Computed values

Crystal, Symmetry, Case, Functional, Remark, Result
Pb5SnS5Te, P3m1, "neutral Li interstitial, 36-atom cell", rVV10, -, density of states within about 0.4 eV of the Fermi level 0.203 states/eV per atom
Cu2SiSSe2, Cmc21, -, DFT (LDA), doubtful: it includes the strain energy of another functional's geometry, formation energy -0.34 eV per atom